Calculated properties

ligand-exchange equilibrium [SiO(OH)3]⁻ + C3H6O3 ⇌ [Si(C3H4O3)(OH)3]⁻ + H2O in water, ligand, in any protonation state: L-lactate by LC-ωPBE-D3(BJ)/SMD//B3LYP-D4 with no outer waters (remark: not checked against measurements, and ωB97M-V/SMD's mean absolute error on binding constants is 8.1 log units) -> log10 of the equilibrium constant at 25 °C 10.6
the aqueous equilibrium [Ge(OH)5]⁻ + C6H6O2 ⇌ [Ge(C6H4O2)(OH)3]⁻ + 2 H2O, ligand, in any protonation state: catecholate by PBE0-D3(BJ)/SMD//B3LYP-D4 with no outer waters (remark: not checked against measurements, and ωB97M-V/SMD's mean absolute error on binding constants is 8.1 log units) -> log10 of the equilibrium constant at 25 °C 9.0
the aqueous equilibrium [MoO3(OH)]⁻ + C3H4O4 ⇌ [MoO2(C3H2O4)(OH)(H2O)]⁻, ligand, in any protonation state: malonate by ωB97M-V/SMD//B3LYP-D4 with no outer waters (remark: not checked against measurements, and ωB97M-V/SMD's mean absolute error on binding constants is 8.1 log units) -> log10 of the equilibrium constant at 25 °C 1.0, standard Gibbs energy of reaction at 25 °C -5.6 kJ/mol
conversion of [Ge(H3SiO4)(OH)3] to [Ge(H3SiO4)2(OH)2] in water with uptake of H4SiO4 and release of H2O, ligand, in any protonation state: silicate by r²SCAN-D4/SMD//B3LYP-D4 with no outer waters (remark: not checked against measurements, and ωB97M-V/SMD's mean absolute error on binding constants is 8.1 log units) -> log10 of the equilibrium constant at 25 °C -0.1
the aqueous equilibrium [Sn(OH)6]²⁻ + H3PO4 ⇌ [Sn(HPO4)(OH)4(H2O)]²⁻ + H2O, ligand, in any protonation state: phosphate by ωB97M-V/SMD//B3LYP-D4 with no outer waters (remark: not checked against measurements, and ωB97M-V/SMD's mean absolute error on binding constants is 8.1 log units) -> log10 of the equilibrium constant at 25 °C 17.5, standard Gibbs energy of reaction at 25 °C -99.7 kJ/mol
the aqueous equilibrium [TaO(OH)3(H2O)2] + HNO2 ⇌ [Ta(NO2)(OH)4(H2O)] + H2O, ligand, in any protonation state: nitrite by PBE0-D3(BJ)/SMD//B3LYP-D4 with no outer waters (remark: not checked against measurements, and ωB97M-V/SMD's mean absolute error on binding constants is 8.1 log units) -> log10 of the equilibrium constant at 25 °C 4.7
[HfCl3(OH)3]²⁻ + H⁺ + Cl⁻ ⇌ [HfCl4(OH)2]²⁻ + H2O in water by PBE0-D3(BJ)/SMD//B3LYP-D4 with no outer waters and a literature proton hydration energy (remark: not checked against measurements, and ωB97M-V/SMD's mean absolute error on binding constants is 8.1 log units) -> log10 of the equilibrium constant at 25 °C 11.4
ligand exchange [WO2(OH)2(H2O)2] + C2H2O4 → [WO(C2O4)(OH)2(H2O)] + 2 H2O in water, ligand, in any protonation state: oxalate by ωB97M-V/SMD//B3LYP-D4 with 12 explicit outer waters (remark: not checked against measurements, and ωB97M-V/SMD's mean absolute error on binding constants is 1.8 log units; a species often fell apart among outer waters) -> log10 of the equilibrium constant at 25 °C 3.8, standard Gibbs energy of reaction at 25 °C -21.7 kJ/mol
ligand exchange [Ti(OH)4(H2O)2] + C2H2O4 → [Ti(C2O4)(OH)2(H2O)2] + 2 H2O in water, ligand, in any protonation state: oxalate by r²SCAN-D4/SMD//B3LYP-D4 with 12 explicit outer waters (remark: not checked against measurements, and ωB97M-V/SMD's mean absolute error on binding constants is 1.8 log units) -> log10 of the equilibrium constant at 25 °C 11.4
aqueous equilibrium [NbO(OH)4(H2O)]⁻ + C2H5NO2 ⇌ [NbO(C2H4NO2)(OH)3]⁻ + 2 H2O, ligand, in any protonation state: glycinate by r²SCAN-D4/SMD//B3LYP-D4 with 12 explicit outer waters (remark: not checked against measurements, and ωB97M-V/SMD's mean absolute error on binding constants is 1.8 log units) -> log10 of the equilibrium constant at 25 °C 1.1
ligand exchange [TaO(OH)3(H2O)2] + C6H6O2 → [Ta(C6H4O2)(OH)3(H2O)] + 2 H2O in water, ligand, in any protonation state: catecholate by ωB97M-V/SMD//B3LYP-D4 with no outer waters (remark: not checked against measurements, and ωB97M-V/SMD's mean absolute error on binding constants is 8.1 log units) -> log10 of the equilibrium constant at 25 °C 8.5, standard Gibbs energy of reaction at 25 °C -48.6 kJ/mol
aqueous equilibrium [SbF3(OH)]⁻ + HF ⇌ [SbF4(H2O)]⁻ by PBE0-D3(BJ)/SMD//B3LYP-D4 with no outer waters (remark: not checked against measurements, and ωB97M-V/SMD's mean absolute error on binding constants is 8.1 log units) -> log10 of the equilibrium constant at 25 °C 3.1
ligand exchange [Sn(OH)4(H2O)2] + C6H8O7 → [Sn(C6H6O7)(OH)2(H2O)2] + 2 H2O in water, ligand, in any protonation state: citrate by LC-ωPBE-D3(BJ)/SMD//B3LYP-D4 with no outer waters (remark: not checked against measurements, and ωB97M-V/SMD's mean absolute error on binding constants is 8.1 log units) -> log10 of the equilibrium constant at 25 °C 9.4
conversion of [VO(OH)3] to [VO(C6H5O2)(OH)2] in water with uptake of C6H6O2 and release of H2O, ligand, in any protonation state: catecholate by ωB97M-V/SMD//B3LYP-D4 with 12 explicit outer waters (remark: not checked against measurements, and ωB97M-V/SMD's mean absolute error on binding constants is 1.8 log units) -> log10 of the equilibrium constant at 25 °C -0.2, standard Gibbs energy of reaction at 25 °C 1.0 kJ/mol
conversion of [Sn(OH)4(H2O)2] to [Sn(HO2)(OH)3(H2O)2] in water with uptake of H2O2 and release of H2O, ligand, in any protonation state: peroxide by ωB97M-V/SMD//B3LYP-D4 with 12 explicit outer waters plus a DLPNO-CCSD(T) correction found without them (remark: not checked against measurements, and ωB97M-V/SMD's mean absolute error on binding constants is 1.8 log units) -> log10 of the equilibrium constant at 25 °C -0.1
conversion of [TaO(OH)3(H2O)2] to [TaF(OH)4(H2O)] in water with uptake of HF and release of H2O by ωB97M-V/SMD//B3LYP-D4 with 12 explicit outer waters plus a DLPNO-CCSD(T) correction found without them (remark: not checked against measurements, and ωB97M-V/SMD's mean absolute error on binding constants is 1.8 log units) -> log10 of the equilibrium constant at 25 °C 1.6
conversion of [MoOF2(OH)(H2O)2] to [MoOF3(H2O)2] in water with uptake of HF and release of H2O by PBE0-D3(BJ)/SMD//B3LYP-D4 with no outer waters (remark: not checked against measurements, and ωB97M-V/SMD's mean absolute error on binding constants is 8.1 log units; a structure keeps a stray imaginary mode) -> log10 of the equilibrium constant at 25 °C 6.5
the aqueous equilibrium [Hf(OH)6]²⁻ + C3H4O4 ⇌ [Hf(C3H2O4)(OH)4]²⁻ + 2 H2O, ligand, in any protonation state: malonate by PBE0-D3(BJ)/SMD//B3LYP-D4 with 12 explicit outer waters (remark: not checked against measurements, and ωB97M-V/SMD's mean absolute error on binding constants is 1.8 log units; a structure keeps a stray imaginary mode) -> log10 of the equilibrium constant at 25 °C 15.9
[MoO2(O2)2]2- + H2O2 = [MoO(O2)3]2- + H2O (aqueous), ligand, in any protonation state: peroxide by DLPNO-CCSD(T)/CBS//B3LYP-D4 plus ωB97M-V/SMD solvation with no outer waters (remark: not checked against measurements, and ωB97M-V/SMD's mean absolute error on binding constants is 8.1 log units) -> log10 of the equilibrium constant at 25 °C 3.0
[MoO2F4]²⁻(aq) + HF(aq) ⇌ [MoOF5(OH)]²⁻(aq) by ωB97M-V/C-PCM//B3LYP-D4 with no outer waters (remark: not checked against measurements, and ωB97M-V/SMD's mean absolute error on binding constants is 8.1 log units) -> log10 of the equilibrium constant at 25 °C -12.2
conversion of [Si(OH)4] to [Si(H3SiO4)(OH)3] in water with uptake of H4SiO4 and release of H2O, ligand, in any protonation state: silicate by r²SCAN-D4/SMD//B3LYP-D4 with 12 explicit outer waters (remark: not checked against measurements, and ωB97M-V/SMD's mean absolute error on binding constants is 1.8 log units; a structure keeps a stray imaginary mode) -> log10 of the equilibrium constant at 25 °C -0.1
the aqueous equilibrium [TiOF2(OH)2]²⁻ + HF ⇌ [TiOF3(OH)]²⁻ + H2O by LC-ωPBE-D3(BJ)/SMD//B3LYP-D4 with no outer waters (remark: not checked against measurements, and ωB97M-V/SMD's mean absolute error on binding constants is 8.1 log units) -> log10 of the equilibrium constant at 25 °C 12.7
ligand-exchange equilibrium [MoO3(OH)]⁻ + H4SiO4 ⇌ [MoO3(H3SiO4)]⁻ + H2O in water, ligand, in any protonation state: silicate by r²SCAN-D4/SMD//B3LYP-D4 with no outer waters (remark: not checked against measurements, and ωB97M-V/SMD's mean absolute error on binding constants is 8.1 log units) -> log10 of the equilibrium constant at 25 °C 0.7
[TeCl2(OH)2(H2O)](aq) + H⁺(aq) + Cl⁻(aq) = [TeCl3(OH)(H2O)](aq) + H2O by DLPNO-CCSD(T)/CBS//B3LYP-D4 plus ωB97M-V/SMD solvation with no outer waters and a literature proton hydration energy (remark: not checked against measurements, and ωB97M-V/SMD's mean absolute error on binding constants is 8.1 log units) -> log10 of the equilibrium constant at 25 °C 4.6
[Hf(OH)6]2- + HF = [HfF(OH)5]2- + H2O (aqueous) by ωB97M-V/C-PCM//B3LYP-D4 with no outer waters (remark: not checked against measurements, and ωB97M-V/SMD's mean absolute error on binding constants is 8.1 log units) -> log10 of the equilibrium constant at 25 °C 14.7
conversion of [GeF2(OH)2(H2O)2] to [GeF3(OH)(H2O)2] in water with uptake of HF and release of H2O by ωB97M-V/SMD//B3LYP-D4 with 12 explicit outer waters plus a DLPNO-CCSD(T) correction found without them (remark: not checked against measurements, and ωB97M-V/SMD's mean absolute error on binding constants is 1.8 log units) -> log10 of the equilibrium constant at 25 °C 5.3
ligand-exchange equilibrium [VO(O2)2(H2O)]⁻ + H2O2 ⇌ [VO(H2O2)(O2)2]⁻ + H2O in water, ligand, in any protonation state: peroxide by ωB97M-V/SMD//B3LYP-D4 with no outer waters (remark: not checked against measurements, and ωB97M-V/SMD's mean absolute error on binding constants is 8.1 log units) -> log10 of the equilibrium constant at 25 °C -3.9, standard Gibbs energy of reaction at 25 °C 22.5 kJ/mol
aqueous equilibrium [VOCl(OH)(H2O)3]⁺ + Cl⁻ + H⁺ ⇌ [VOCl2(H2O)3]⁺ + H2O by DLPNO-CCSD(T)/CBS//B3LYP-D4 plus ωB97M-V/SMD solvation with no outer waters and a literature proton hydration energy (remark: not checked against measurements, and ωB97M-V/SMD's mean absolute error on binding constants is 8.1 log units) -> log10 of the equilibrium constant at 25 °C 1.0
[TiO(H2O)5]²⁺(aq) + H4SiO4(aq) ⇌ [Ti(H3SiO4)(OH)(H2O)4]²⁺(aq) + H2O, ligand, in any protonation state: silicate by ωB97M-V/SMD//B3LYP-D4 with 12 explicit outer waters (remark: not checked against measurements, and ωB97M-V/SMD's mean absolute error on binding constants is 1.8 log units) -> log10 of the equilibrium constant at 25 °C 2.6, standard Gibbs energy of reaction at 25 °C -14.7 kJ/mol
[GeF3(OH)3]2- + HF = [GeF4(OH)2]2- + H2O (aqueous) by PBE0-D3(BJ)/SMD//B3LYP-D4 with 12 explicit outer waters (remark: not checked against measurements, and ωB97M-V/SMD's mean absolute error on binding constants is 1.8 log units) -> log10 of the equilibrium constant at 25 °C 5.3
the aqueous equilibrium [Ge(OH)4] + C2H4O2 ⇌ [Ge(C2H3O2)(OH)3(H2O)], ligand, in any protonation state: acetate by LC-ωPBE-D3(BJ)/SMD//B3LYP-D4 with no outer waters (remark: not checked against measurements, and ωB97M-V/SMD's mean absolute error on binding constants is 8.1 log units) -> log10 of the equilibrium constant at 25 °C -6.5
conversion of [Hf(OH)4(H2O)2] to [Hf(C4H3O6)(OH)(H2O)4] in water with uptake of C4H6O6 and release of H2O, ligand, in any protonation state: L-tartrate by r²SCAN-D4/SMD//B3LYP-D4 with 12 explicit outer waters (remark: not checked against measurements, and ωB97M-V/SMD's mean absolute error on binding constants is 1.8 log units) -> log10 of the equilibrium constant at 25 °C 8.8